Calculated properties

InGaZnO₄ (amorphous, low density, 5.24 g/cm³), O atom (bonded to 3 In and 1 Ga; 3.91 Å from the defect) at an O vacancy (charge 0; the missing O was bonded to 2 In and 1 Zn; nearest metals In at 1.8 Å, Zn at 2.1 Å, In at 2.5 Å, Ga at 3.1 Å and Ga at 3.6 Å)
functional: HSE06 on r²SCAN geometries
remark: such values missed their lab check; a learned potential made the glass; the sign means little, as η is near 1
¹⁷O NMR quadrupolar coupling parameter C_Q: -2.43 MHz